[DFT-PBE] Hg2SeTe (R3m): volume per atom = 33.8 Å³ per atom
[DFT-HSE06] In2Ga2AlP5 (Imm2), (010) face, 4.0 Å thick: E_vac − E_VBM = 5.83 eV
[DFT-PBEsol] CoNi3Ge2Si2 (Pm), Ga substituting for Ge (6-fold site), 25% Ga: density of states N(E) averaged over approximately E_F ± 0.4 eV = 0.315 states/eV per atom
[r2SCAN+D4] In5BN6 (Cm), neutral native N interstitial (N_{i}), simulation box of 36 atoms: calculated widest band gap in the vicinity of the Fermi level = 0.244 eV, calculated gap between the highest occupied and lowest unoccupied levels = 0.000 eV
[HSE06@PBE] Ga2SeS (P3m1), sheet, 2-layer-thick film: calculated band gap = 2.46 eV
[HSE06@PBE] BN (P-6m2), sheet, thickness 1 layer: E_vac − E_VBM = 6.61 eV
[SevenNet-l3i5 (machine-learned potential)] Ti8C5 (R-3m), neutral interstitial O atom (O_{i}), supercell size: 26 atoms, reference: pure elements: formation enthalpy = -4.69 eV
[BLYP] YSc4N5 (C2/m), neutral Sc vacancy defect (Vac_{Sc}) (site 1 of 2), supercell size: 30 atoms, reference: pure elements (remark: doubtful: it includes the strain energy of another functional's geometry): formation enthalpy = 8.73 eV
[RPBE] Sc7AlN8 (C2/m), neutral Sc vacancy defect (Vac_{Sc}) (site 1 of 4), supercell size: 32 atoms, reference: pure elements (remark: doubtful: it includes the strain energy of another functional's geometry): formation enthalpy = 8.67 eV
[DFT-r2SCAN] In3GaN4 (Cm), (010) surface, 7.0 Å film: electron affinity χ = 4.71 eV
[DFT-PBEsol] Ge2SnSi5 (R3m): volume per atom = 22.3 Å³ per atom
[DFT-r2SCAN] CoNi2Si6 (Immm), (100) face, 5.7 Å thick: vacuum work function = 4.97 eV
[AM05] TiRuO4 (Cmmm): density of states N(E) averaged over approximately E_F ± 0.2 eV = 0.609 states/eV per atom, spin polarisation in the vicinity of the Fermi level = -35.94 %, highest spin moment of any atom = 0.795 μB
[Stillinger-Weber (force field)] Cd3Hg2SeTe4 (I-4m2): stiffness matrix element C44 = 22.40 GPa, Poisson's ratio ν_H in the Hill approximation = 0.313, aggregate compressional wave velocity V_P = 3.210 km s⁻¹, polycrystalline transverse sound velocity = 1.675 km s⁻¹, Debye temperature (elastic) = 174.8 K
[WC] In2CO (R3m), (11-20) face, 5.5 Å thick (remark: doubtful): vacuum work function = 4.61 eV
[PBE+D3(BJ)] As4S2Se2Br3Cl (Pm): m_e* = 0.35 m₀